First-principles data

Crystal	Case	Functional	Remark	Ground-state partial charge on Ru from Bader analysis [e]	q_Bader(Ru) with the core hole (hole charge included) [e]
Ru(0001), with a quarter layer of O in hcp hollows (2×2)	surface Ru atom (bonded to O and 9 Ru, and to Ru of the adsorbate; 1.2 Å below the adsorbate-free surface's top heavy atom; one of 2 alike) beside reacted (benzene)(1,3-cyclohexadiene)ruthenium (split into C6H8Ru (on O and Ru) and C6H6 (with no bond to the surface)), coverage 0.99 per nm²	r2SCAN on r2SCAN+rVV10 geometries	other products may be lower	0.13	-0.19
bare (110) face of RuAl	surface Ru atom (bonded to 6 Al and 4 Ru, and to C of the adsorbate; 0.1 Å above the adsorbate-free surface's top heavy atom) beside intact adsorbed NiCp2, coverage 1.00 per nm²	r2SCAN on r2SCAN+rVV10 geometries	partly dissociated, with a bond stretched by over 18%	-1.42	-1.32